intermetallic Ba3Ca (Fm-3m); PET-OMAD-S (machine-learned potential); ΔEf 0.01 eV per atom
intermetallic Li2Ca4AgCd (R-3m); r2SCAN (remark: doubtful: it includes the strain energy of another functional's geometry); ΔEf -0.17 eV per atom
La3RuAl2O9 (lanthanum ruthenium aluminum oxide) (P4/mmm); r2SCAN (remark: doubtful: it includes the strain energy of another functional's geometry); ΔEf -3.20 eV per atom
PdNiSi2 (palladium nickel silicide) (P2_1/m); PET-OMat-S (machine-learned potential); ΔEf -0.46 eV per atom
intermetallic CaAu2Cd (Fm-3m); AM05; ΔEf -0.51 eV per atom
HgZn3S4 (mercury zinc sulfide) (P3m1); PBE; ΔEf -0.63 eV per atom
Ba2CaAs2 (barium calcium arsenide) (Cmc2_1); revPBE (remark: doubtful: it includes the strain energy of another functional's geometry); ΔEf -1.24 eV per atom
Pb3HfZr2Se9 (P3m1); r²SCAN+rVV10 (remark: doubtful: it includes the strain energy of another functional's geometry); ΔEf -1.02 eV per atom
BiAl3O6 (bismuth aluminum oxide) (Cm); PBE; ΔEf -2.33 eV per atom
3C-BaCrO3; MS2 (remark: not the ground state); ΔEf -2.53 eV per atom
Hg3S2Te (C2), C2 order with 13% unlike pairs; PBE+D3(BJ) (remark: doubtful); ΔEf -0.15 eV per atom
Pt4GeSi3 (Cmc21); PET-OMAD-S (machine-learned potential); ΔEf -0.68 eV per atom
Sr2AlNbO6 (P4/mmm); r²SCAN+rVV10 (remark: doubtful: it includes the strain energy of another functional's geometry); ΔEf -3.35 eV per atom
intermetallic Y2Zr3Al3 (Amm2); PBE; ΔEf -0.12 eV per atom
In3PAsSb (P3m1); PBE+D3; ΔEf -0.17 eV per atom
InVC2 (P63mc); PBEsol; ΔEf 0.70 eV per atom
Al7P4As3 (Cm); PET-OMAD-S (machine-learned potential); ΔEf -0.51 eV per atom
intermetallic AuCu2In (F-43m); PBE; ΔEf -0.01 eV per atom
SrCaSn2O6 (strontium calcium tin oxide) (I-42m); LDA; ΔEf -2.56 eV per atom
intermetallic NiCu3 (I4/mmm); r2SCAN (remark: doubtful: it includes the strain energy of another functional's geometry); ΔEf 0.04 eV per atom
Al3PAs2 (P6_3mc); revPBE (remark: doubtful: it includes the strain energy of another functional's geometry); ΔEf -0.52 eV per atom
CoZrH3 (cobalt zirconium hydride) (Cmcm), ferromagnetic configuration; vdW-DF2 (remark: doubtful); ΔEf -0.39 eV per atom
intermetallic V3Mn (Cmmm); PBE; ΔEf -0.11 eV per atom
GST124 (GeSb2Te4) (I-4m2); TPSS (remark: doubtful: it includes the strain energy of another functional's geometry); ΔEf -0.01 eV per atom [measured: GeSb2Te4 (layered tetradymite-like, R-3m): formation enthalpy -79.14 kJ/mol, or -0.1172 eV/atom (298 K, silver-saturated, extrapolated from 455-505 K, EMF of galvanic cells)]
W6CdSiSe6 (P-6); LAK (remark: doubtful: it includes the strain energy of another functional's geometry); ΔEf 0.05 eV per atom
GaAl3As3Sb (Ima2); LAK; ΔEf -0.45 eV per atom
gallium nitride (GaN) (P6_3/mmc); LDA; ΔEf -0.21 eV per atom [measured: GaN (P63mc): formation enthalpy -37.7 kcal/mol (N2 equilibrium pressure)]
silicon carbide (SiC) (P-6m2); LDA; ΔEf 0.97 eV per atom [measured: SiC (β, cubic, F-43m): formation enthalpy -65.3 kJ/mol, or -0.338 eV/atom (298 K)]
HfSeTe (P3m1); PBE+D3(BJ); ΔEf -1.07 eV per atom
intermetallic YNiPb3 (Cmmm); PET-OMat-S (machine-learned potential); ΔEf -0.10 eV per atom
Sr4VOsO8 (strontium vanadium osmium oxide) (Cmmm); PBE+U; ΔEf -2.72 eV per atom
HfZr2NbS8 (hafnium zirconium niobium sulfide) (Pmm2); SevenNet-l3i5 (machine-learned potential); ΔEf -1.14 eV per atom